Computed values

Q: What does r2SCAN+U give for orthorhombic Ac₂PuO₆ (Pnnm, No. 58)?
A: The computed bandgap is 1.4 eV.

Q: What does r2SCAN meta-GGA give for hexagonal TbAuSn (P6₃mc, No. 186)?
A: The elastic constant C11 is 162 GPa, the elastic constant C12 is 84.3 GPa, the elastic constant C13 is 45.5 GPa, the elastic constant C33 is 124 GPa and the elastic constant C44 is 55.9 GPa.

Task: estimate the HSE06 hybrid DFT result for orthorhombic IrAsS (Pca2₁, No. 29).
Answer: computed lowest direct bandgap 3.06 eV, computed Eg (with SOC) 2.21 eV and computed min. direct gap (incl. SOC) 2.99 eV

Q: What does r2SCAN meta-GGA give for tetragonal La₂RhIrGa (P4/nmm, No. 129)?
A: The computed bandgap is 0.0 eV.

Q: What does HSE06 hybrid DFT give for monoclinic ScTa(PO₄)₂(SO₄) (Cc, No. 9)?
A: The computed lowest direct bandgap is 4.93 eV, the computed Eg (with SOC) is 4.88 eV and the computed min. direct gap (incl. SOC) is 4.88 eV.

Q: What does r2SCAN meta-GGA give for Bi2Ge3S6 (C2/m)?
A: The hole effective mass along [101] is 0.31 m_e, the b-axis hole effective mass is 0.54 m_e and the hole mass mh at 22 degrees from [101̄] is 0.85 m_e.

Q: What does r2SCAN meta-GGA give for rhombohedral Y₄Si₃S₁₂ (R3c, No. 161)?
A: The DOS effective mass md* of the conduction band is 1.9 m_e, the effective density of states in the conduction band at 300 K is 6.7e+19 cm⁻³, the energy offset of the second conduction band from the first is 0.39 eV, the hole effective mass is 2.4 m_e, the effective hole mass for density of states calculations is 3.8 m_e and the NV (300 K) is 1.9e+20 cm⁻³.

Task: estimate the r2SCAN+rVV10 result for NaCuBr4 (P21/c).
Answer: energy above the convex hull 64 meV per atom, cohesive energy 2.61 eV per atom and density ρ 4.21 g/cm3

Task: estimate the r2SCAN meta-GGA result for monoclinic Sr₈In₂Ga (C2/m, No. 12).
Answer: K0 20 GPa

Task: estimate the r2SCAN meta-GGA result for Ti2WRh (P4/mmm).
Answer: shear modulus G 79.6 GPa, Young's modulus 212 GPa, Poisson's ratio σ 0.33, density ρ 10.4 g/cm3, incompressibility K 207 GPa and universal anisotropy index A^U 0.23

Q: What does r2SCAN+rVV10 give for triclinic Nb₂VSe₆ (P1̄, No. 2)?
A: The average Bader volume of Nb is 13.2 Å³, the average Bader volume of V is 10.5 Å³ and the average Bader volume of Se is 28.0 Å³.

Q: What does r2SCAN meta-GGA give for orthorhombic MgHfTi (Cmcm, No. 63)?
A: The imaginary part of the dielectric constant due to interband transitions at 3 eV is 15 and the imaginary part of the dielectric constant due to interband transitions at 5 eV is 7.6.